Computed values

La2FeAlO6 (R-3) by r²SCAN (remark: not the ground state) → a-axis lattice constant 5.489 Å, lattice parameter c 13.28 Å
rhombohedral sodium azide, C_N (4-fold site), 1 out of 39 by r²SCAN → a-axis lattice constant 3.607 Å, lattice parameter c 15.34 Å, average distance from the dopant atom to the nearest neighboring atom 1.214 Å, ΔV/V (per-atom volumes) 0.363 %
Hf3Zn2In, thin film exposing the (101) face, approximately 12 Å in thickness, {301}-oriented with respect to the parent tetragonal axes by GGA-PBEsol → a-axis lattice constant 3.008 Å, b lattice parameter 12.60 Å, mean NN distance 2.843 Å, separation of the outermost nuclei along the surface normal 10.48 Å
WRu3Ge4 (#146) by r²SCAN → a-axis lattice constant 6.920 Å, lattice parameter c 8.435 Å
tetragonal zinc phosphide, Ru_Zn (site 3 of 3), 1 out of 24 by r²SCAN → a-axis lattice constant 8.016 Å, lattice parameter c 11.23 Å, average nearest-neighbor distance at the 3-coordinate dopant site 2.335 Å, ΔV/V (per-atom volumes) -1.328 %
ScZn2Ga2 (#139) by r²SCAN → a-axis lattice constant 3.935 Å, lattice parameter c 10.86 Å, theoretical density 6.227 g/cm³, mean NN distance 2.544 Å, shortest interatomic distance d_min 2.353 Å
body-centered cubic vanadium, Mg_V, 1 out of 32 by r²SCAN → a-axis lattice constant 2.995 Å, average nearest-neighbor distance at the 8-coordinate dopant site 2.710 Å, ΔV/V (per-atom volumes) 1.277 %
SnGeSeTe (#156) by r²SCAN → a-axis lattice constant 4.206 Å, lattice parameter c 21.99 Å
Ta5Ga2C3 (R-3m) by r²SCAN → a-axis lattice constant 3.096 Å, lattice parameter c 48.87 Å
ZrPdSi (#62), Mn_Pd, 1 out of 8 by r²SCAN → a-axis lattice constant 6.620 Å, b lattice parameter 3.899 Å, lattice parameter c 7.624 Å, average nearest-neighbor distance at the 12-coordinate dopant site 2.829 Å, ΔV/V (per-atom volumes) -0.089 %
ZnMn2SnO6 (#146), P_O (3-fold site), 1 out of 24 by r²SCAN → a-axis lattice constant 5.240 Å, lattice parameter c 14.20 Å, average nearest-neighbor distance at the 3-coordinate dopant site 2.280 Å, ΔV/V (per-atom volumes) 3.551 %
Ta2RuAl3 (#194) by r²SCAN → a-axis lattice constant 5.117 Å, lattice parameter c 8.074 Å
1T-titanium(IV) sulfide by r2SCAN+D3(BJ) → a-axis lattice constant 3.403 Å, lattice parameter c 5.684 Å, theoretical density 3.261 g/cm³, mean NN distance 2.416 Å, average nearest-neighbor distance around Ti (CN = 6) 2.416 Å; vs expt.: a = 3.407, c = 5.695 Å (CdI2 type, single crystal, X-ray diffraction), density = 3.27 g/cm³ (C6)
Cs6Fe2O5 (#8) by r²SCAN → a-axis lattice constant 7.482 Å, b lattice parameter 12.27 Å, lattice parameter c 7.353 Å
LaCuO3 (R-3c), Mg substituting for La, 1 in 8 by GGA-PBEsol → a-axis lattice constant 5.431 Å, lattice parameter c 13.07 Å, average nearest-neighbor distance at the 9-coordinate dopant site 2.488 Å, ΔV/V (per-atom volumes) -1.202 %
Sc4CdZnO8 (F-43m) by r²SCAN → a-axis lattice constant 8.868 Å